Calculated properties

rock salt GaN with Mg on 8.33% of the cation sites and Hf on 8.33% of the cation sites, stress-free, one quasi-random Ga40Mg4Hf4N48 cell by r2SCAN+rVV10 => crystal volume per cation-sublattice site 19.30 Å³
amorphous SiO2 film surface with an areal OH density of 4.1/nm², SiHCl3 adsorbed, A = 1.45 nm² per cell by optB88-vdW//r2SCAN+rVV10 (remark: not checked against measurements; one patch of a glass that a learned potential made; the slab has a lower form) => molecular adsorption energy (negative if bound) -0.82 eV
substitutional Si at a site 3.9 Å below the Pd(100) surface by BEEF-vdW on rescaled rev-vdW-DF2 geometries (remark: the same calculation in rev-vdW-DF2 missed its lab check on pure metals) => E_sub (Si replacing Pd, solid Si and Pd as references) -1.80 eV
Al7BN8 (Cm), Ge on Al's site, an ordered alloy, on the 4b site with 4 N neighbours at a mean 1.88 Å by r2SCAN (remark: this charge state isn't settled) => shortest Ge–N bond length, q = 0 1.90 Å, distance of the Ge atom from the lattice site, charge 0 0.22 Å, shortest Ge–N bond length, q = -1 1.95 Å, distance of the Ge atom from the lattice site, charge -1 0.24 Å
NiLaSb (P63/mmc), r2SCAN-relaxed structure by r2SCAN + Boltzmann transport with a constant mean free path (remark: not checked against measurements) => orbital MR (B ⊥ I, Bλ = 100 T nm, three-axis average) 1.4 %, orbital MR (B ⊥ I, Bλ = 1000 T nm, three-axis average) 49 %, longitudinal orbital magnetoresistance Δρ/ρ at Bℓ = 100 T nm, averaged over three axes 0.056 %, longitudinal orbital magnetoresistance Δρ/ρ at Bℓ = 1000 T nm, averaged over three axes 0.98 %
fragmentation of adsorbed SiF3CH3 into CH3 and SiF3 adspecies on Si-terminated t-WSi2(112) by r2SCAN+rVV10//rev-vdW-DF2 (remark: not checked against measurements) => reaction energy with each species adsorbed separately -1.05 eV
gaseous AlCl2, name: aluminium dichloride by CCSD(T)//ωB97X-D3(BJ) => ionization energy (adiabatic) 7.82 eV
wurtzite GaN(0001) thin-film capacitor with its top and bottom Ag(111) electrodes shorted together, 8-cation-layer monodomain film, abrupt interfaces, face-centered cubic silver strained to match, polarization pointing from the first layer to the last by r2SCAN+rVV10 (remark: not checked against measurements) => Fermi-level density of states of cation layer 7 0.017 per eV per cation, Fermi-level density of states of cation layer 8 0.099 per eV per cation
a-Si3N4 surface bearing 4.3 NH2 groups and 4.3 NH groups per nm², reaction [C4H10O3Si]H* + Ru(EtCp)2 → [C4H10O3Si]Ru(EtCp)* + EtCpH (Ru(EtCp)2 = bis(ethylcyclopentadienyl)ruthenium) at a full inhibitor layer of butyltrihydroxysilane (bound by Si(nBu)(OH)3 + NH2* → SiC4H11O3* + NH3; 3.4 per nm²), A = 1.16 nm² per cell by HSE06-D3(BJ)//r2SCAN+rVV10 (remark: not checked against measurements; its edge-sharing tetrahedra may be unusually reactive; one patch of a glass that a learned potential made; the slab has a lower form) => apparent barrier (transition state vs. separated reactants) 2.52 eV, E_a from the adsorbed state 3.44 eV, energy of the adsorbed products relative to the separated reactants 1.88 eV, ΔE_rxn (separated reactants → separated products) 2.39 eV
rock salt AlN with Ca on 16.7% of the cation sites and Ti on 16.7% of the cation sites, stress-free, one quasi-random Al32Ca8Ti8N48 cell by LDA (remark: the same calculation in r2SCAN+rVV10 missed its lab check) => ΔE vs. wurtzite (B4) 130.9 meV per formula unit
rutile-type TiO2 with 2 substitutional Al on the Ti sublattice and 1 vacancy on the O sublattice per 8-formula-unit cell, lowest-energy configuration found, (101) film epitaxially strained to MoO2, space group P1, ideal rutile axes, single domain at 0 K and constant strain by r2SCAN+rVV10 with PBEsol's Born charges and ε∞ (remark: this method missed its lab check; the cell is polar, so this may be a frozen ferroelectric's response; undoped rutile TiO2 comes out much too soft) => lowest principal static dielectric constant 17.2, second-largest principal static dielectric constant 45.2, maximum static dielectric eigenvalue ε_max 119
breakdown of Rh(C2H4)Cl2 already adsorbed on rhodium (111) into RhCl2* and C2H4* by harmonic transition-state theory on r2SCAN+rVV10//rev-vdW-DF2 (remark: the same calculation in rev-vdW-DF2 missed its lab check on barriers; the slab's lower magnetic state isn't used) => log₁₀ of the forward rate constant k_f (s⁻¹) at 200 °C 8.6, log₁₀ of the forward rate constant k_f (s⁻¹) at 300 °C 9.2, log₁₀ of the forward rate constant k_f (s⁻¹) at 400 °C 9.7, log10 of the reverse rate constant in s⁻¹ at 300 °C, per site at unit coverages 8.2
amorphous In-Ga-Zn oxide (In:Ga:Zn = 3:1:2), Zn atom (bonded to 4 O; to 5 O without the defect; 3.05 Å from the defect) at an O vacancy holding one H (charge +1; as H on metal; the missing O was bonded to 2 In and 2 Zn; nearest metals Zn at 1.9 Å, In at 2.1 Å, In at 2.9 Å, Zn at 3.1 Å and Ga at 3.1 Å) by r2SCAN (remark: such values missed their lab check; a learned potential made the glass) => QCC C_Q for Zn-67 32.6 MHz, η (EFG) 0.09
pair of neutral Xe and Hf atoms in vacuum, lowest-energy state found, with respect to the isolated atoms by scalar-relativistic PBE0 (remark: not checked against measurements; lacks spin-orbit coupling, which matters here) => potential energy of interaction with the atoms 2 Å apart 7.960 eV, potential energy of interaction with the atoms 2.2 Å apart 3.894 eV, potential energy of interaction with the atoms 2.4 Å apart 1.887 eV, potential energy of interaction with the atoms 2.6 Å apart 0.933 eV, potential energy of interaction with the atoms 2.8 Å apart 0.485 eV, potential energy of interaction with the atoms 3 Å apart 0.273 eV
a-InGaZnO4 (cooling rate 270 K/ps), Ga atom (neighbours O at 1.81, 1.82, 1.82 and 1.92 Å; nearest metal Zn at 2.89 Å; 2.36 Å from the defect) at interstitial H (charge +1; as a hydroxyl; nearest metals Ga at 2.4 Å, Zn at 2.6 Å, Ga at 2.6 Å, In at 2.7 Å and In at 2.7 Å) by LAK ΔSCF on r2SCAN geometries (remark: not checked against measurements; a learned potential made the glass; without the cell's charged background, about 0.2 eV higher per unit of positive charge) => ΔE_B(Ga 2p) with respect to the pristine-film Ga average 0.21 eV
the gas-phase dissociative electron attachment e⁻ + NHSiMe3 → (CH3)3SiN + H⁻, parent molecule: trimethylsilylaminyl radical by ωB97M-V//ωB97X-D3(BJ) (remark: not checked against measurements) => thermochemical onset at 0 K 3.31 eV